Mn5VO8 (C2/m); r2SCAN+U (remark: has imaginary modes); most negative phonon frequency -149 1/cm; highest lattice vibrational frequency 862 1/cm; frequency of the uppermost LO branch as q → 0 862 1/cm
VO$_{2}$Te (C2/m); r2SCAN+U (remark: has imaginary modes); most negative phonon frequency -106 1/cm
Zr$_{2}$Al$_{3}$C$_{4}$ (zirconium aluminum carbide) (P6$_{3}$/mmc); r²SCAN (remark: has imaginary modes); most negative phonon frequency -63 1/cm; highest lattice vibrational frequency 841 1/cm
Ag$_{3}$Rh(PO$_{4}$)$_{2}$ (C2/m); r²SCAN (remark: has imaginary modes); most negative phonon frequency -79 1/cm; highest lattice vibrational frequency 1120 1/cm; frequency of the uppermost LO branch as q → 0 1111 1/cm
gallium monotelluride (C2/m); r2SCAN+rVV10 (remark: has imaginary modes); most negative phonon frequency -13 1/cm; highest lattice vibrational frequency 286 1/cm
Ba2ZrS4 (I4/mmm); r2SCAN+rVV10 (remark: has imaginary modes); most negative phonon frequency -28 1/cm; highest lattice vibrational frequency 467 1/cm; frequency of the uppermost LO branch as q → 0 439 1/cm
SnNb$_{2}$F$_{11}$ (tin niobium fluoride) (Ibam); r²SCAN (remark: has imaginary modes); most negative phonon frequency -113 1/cm
NaTlCeCl$_{6}$ (sodium thallium cerium chloride) (P$\bar{3}$1c); r2SCAN+rVV10 (remark: has imaginary modes); most negative phonon frequency -13 1/cm; highest lattice vibrational frequency 298 1/cm; frequency of the uppermost LO branch as q → 0 298 1/cm